First-principles data

r²SCAN+rVV10 gives the reaction O-WCl4* + ZnEt2 → O-WEtCl3* + ZnEtCl (ligand swap with a co-reactant; following O-H* + WCl5 → O-WCl4* + HCl; the grafted W is bonded to one O and one OH of the surface) on hydroxylated (101) surface of α-cristobalite SiO$_{2}$, 4.9 OH nm⁻², all single silanols (1.63 nm² simulation cell) (remark: not checked against measurements) an adsorption energy before reaction (negative if bound) of -0.80 eV, a reaction energy (from the separated reactants to the separated products) of -0.64 eV, a reaction energy (from the separated reactants to the separated products, at the best site found) of -0.72 eV, a reaction energy (from the separated reactants to the adsorbed products, before desorption) of -1.54 eV and a desorption energy of the gaseous product of 0.90 eV. r²SCAN+rVV10 gives the etch step Cl2(g) → Cl (on a further I) + Cl (on the site's own Ge), with none of the surface's bonds parted, and I-I formed (the first reaction of Cl2 near the Ge-Ge dimer bond of (*Ge)2(*GeI)GeI) on dimer-reconstructed Ge(100)-(2×1) surface with each dimer atom capped by one I (in-plane supercell area: 1.28 nm2) (remark: not checked against measurements) an adsorption energy before reaction (negative if bound) of -0.27 eV and a reaction energy (from the separated reactants to the product) of 0.23 eV. r²SCAN+rVV10 gives the reaction O-H* + AlMe2(OiPr) → O-AlMe(OiPr)* + CH4 (first ligand exchange) on hydroxylated monoclinic ZrO2(-111), with 2.3 terminal OH, 2.3 bridging OH and 2.3 H2O per nm² (1.33 nm² cell) (remark: not checked against measurements; other bonds change too) an adsorption energy before reaction (negative if bound) of -2.51 eV. RPBE//r²SCAN+rVV10 predicts that the reaction Si-H* + Zr(NMe2)4 → Si-NMe2* + ZrH(NMe2)3 (ligand's swap with surface hydrogen) on hydrogen-passivated Si(100)-2×1 surface with one H bonded to each dimer Si atom (computational cell spanning 1.18 nm^2) (remark: not checked against measurements) has an adsorption energy before reaction (negative if bound) of 0.48 eV, a reaction energy (from the separated reactants to the separated products) of 0.73 eV, a reaction energy (from the separated reactants to the adsorbed products, before desorption) of 1.61 eV and a desorption energy of the gaseous product of -0.89 eV. HSE06-D3(BJ)//r²SCAN+rVV10 with a CCSD(T) cluster correction predicts that the reaction N-H* + SiMe(OMe)3 → N-SiMe(OMe)2* + MeOH (first ligand exchange) on NH$_{2}$/NH-terminated β-Si$_{3}$N$_{4}$(0001) (6.0 and 6.0 nm⁻², respectively) (computational cell spanning 1.50 nm^2) (remark: not checked against measurements) has an adsorption energy before reaction (negative if bound) of -0.69 eV, a reaction energy (from the separated reactants to the separated products) of -0.15 eV, a reaction energy (from the separated reactants to the adsorbed products, before desorption) of -0.25 eV and a desorption energy of the gaseous product of 0.09 eV. ωB97M-V//r²SCAN+rVV10 gives the reaction H2(g) + C2H5* → H* + C2H6(g) (exchange with a surface group; the molecule's H atom bonds to the surface group's C atom, and the rest of the molecule stays on the surface) at a surface Ga atom on otherwise clean GaN(10$\bar{1}$0) surface (H adsorbed on a neighbouring N atom, 1.32 nm² slab cell) (remark: not checked against measurements) an adsorption energy before reaction (negative if bound) of -0.18 eV, a reaction energy (from the separated reactants to the separated products) of 0.50 eV, a reaction energy (from the separated reactants to the adsorbed products, before desorption) of -0.01 eV and a desorption energy of the gaseous product of 0.51 eV. HSE06-D3(BJ)//r²SCAN+rVV10 predicts that the reaction O-H* + Sb(NMe2)3 → O-Sb(NMe2)2* + HNMe2 (first ligand exchange) on hydroxylated α-Al$_{2}$O$_{3}$ substrate, (0001) face, bridging OH site density 15.3 nm⁻² (1.37 nm² simulation cell) (remark: not checked against measurements) has an adsorption energy before reaction (negative if bound) of -1.00 eV, a reaction energy (from the separated reactants to the separated products) of -1.15 eV, a reaction energy (from the separated reactants to the separated products, at the best site found) of -1.31 eV and a reaction energy (from the separated reactants to the adsorbed products, before desorption) of -0.70 eV. r²SCAN+rVV10 predicts that the reaction SiH4(g) → SiH3* + H* (dissociative adsorption) at the two atoms of one dimer (bare As and bare As) on clean InAs(001)-β2(2×4) (the dimer is a top one, 2.96 nm² cell) (remark: not checked against measurements) has an adsorption energy before reaction (negative if bound) of -0.33 eV and a reaction energy (from the separated reactants to the product) of 0.20 eV. ωB97M-V//r²SCAN+rVV10 gives the reaction OH* + MeOH → OMe* + H2O (surface group's replacement) on hydroxylated anatase TiO$_{2}$(001) with 4.7×10¹⁴ cm⁻² terminal OH groups (1.28 nm² simulation cell) (remark: not checked against measurements) an adsorption energy before reaction (negative if bound) of -0.72 eV, a reaction energy (from the separated reactants to the separated products) of -0.19 eV, a reaction energy (from the separated reactants to the adsorbed products, before desorption) of -0.56 eV and a desorption energy of the gaseous product of 0.37 eV.